Calculated properties

## Pu2NpPaS4 (No. 10)
DFT (r2SCAN) results
net spin moment: 0.41 μB/atom

## Ir2RhBa8 (No. 12)
r2SCAN+rVV10 results
net spin moment: 0.06 μB/atom

## Rb2KNp2O7 (P-1)
r2SCAN+U results
net spin moment: 0.00 μB/atom

## ordered RuI2.5Cl0.5 (No. 38)
r2SCAN+rVV10 results
net spin moment: 0.00 μB/atom

## InFe4Sb12 (No. 204)
DFT (r2SCAN) results
net spin moment: 0.00 μB/atom

## Au2Y7Se2 (No. 44)
DFT (r2SCAN) results
net spin moment: 0.25 μB/atom

## Ni6FeSb (No. 123)
DFT (r2SCAN) results
net spin moment: 0.00 μB/atom

## orthorhombic chromium monoboride
DFT (r2SCAN) results
net spin moment: 0.00 μB/atom

## Pt2Rh3V3 (No. 47)
DFT (r2SCAN) results
net spin moment: 0.00 μB/atom

## NaAmC2O6 (No. 26)
DFT (r2SCAN) results
net spin moment: 0.00 μB/atom

## Zr2Co3Si5 (Ibam)
DFT (r2SCAN) results
net spin moment: 0.00 μB/atom

## NiCe2S4 (No. 11)
DFT (r2SCAN) results
net spin moment: 0.17 μB/atom

## FeNa4Cl6F (No. 216)
r2SCAN+U+rVV10 results
net spin moment: 0.00 μB/atom

## Fe4Pd3Pt (Pmma)
DFT (r2SCAN) results
net spin moment: 1.75 μB/atom

## Co6FeMn (No. 38)
DFT (r2SCAN) results
net spin moment: 2.21 μB/atom

## Mn2YO6 (No. 162)
r2SCAN+U results
net spin moment: 0.56 μB/atom

## Zr2PuNa2Se6 (No. 12)
r2SCAN+rVV10 results
net spin moment: 0.00 μB/atom

## Zn3TiHf4 (No. 123)
DFT (r2SCAN) results
net spin moment: 0.00 μB/atom

## FeZr3F15 (R-3c)
r2SCAN+U results
net spin moment: 0.26 μB/atom

## CeTh5S6 (C2/m)
DFT (r2SCAN) results
net spin moment: 0.08 μB/atom

## Mn2AgRbBr8 (No. 147)
r2SCAN+U+rVV10 results
net spin moment: 0.67 μB/atom

## Ni15Fe2La2 (No. 166)
DFT (r2SCAN) results
net spin moment: 0.70 μB/atom

## PuNp2K3Te6 (No. 12)
r2SCAN+rVV10 results
net spin moment: 1.08 μB/atom

## CoMo2 (No. 140)
DFT (r2SCAN) results
net spin moment: 0.00 μB/atom

## Ru2CoSr3O9 (No. 164)
r2SCAN+U results
net spin moment: 0.00 μB/atom

## CuAgF5 (No. 12)
r2SCAN+U+rVV10 results
net spin moment: 0.14 μB/atom

## Co4Cu4Sr7BaO24 (No. 8)
r2SCAN+U results
net spin moment: 0.30 μB/atom

## Mo2Sr3O7 (No. 71)
r2SCAN+U results
net spin moment: 0.00 μB/atom

## TcRa2F8 (No. 12)
DFT (r2SCAN) results
net spin moment: 0.27 μB/atom

## Co4Mn3Ge (No. 139)
DFT (r2SCAN) results
net spin moment: 1.63 μB/atom

## Sc3Zn2Ga (P4/mmm)
DFT (r2SCAN) results
net spin moment: 0.00 μB/atom

## KFeIrP2 (I-4m2)
DFT (r2SCAN) results
net spin moment: 0.00 μB/atom